First-principles data

According to DFT-PBEsol, orthorhombic Sc4P3S (Cmmm) (under biaxial strain of -1.6% in the (100) plane) has a mean atomic volume of 17.5 Å³/atom. At the GFN1-xTB (tight binding) level, 1T-NbS2 (P-3m1) (-1.5% uniaxial strain along [0001]) (remark: doubtful: it relaxed to a cell whose proportions differ from the given one's by over 8%) shows a mean atomic volume of 15.3 Å³/atom.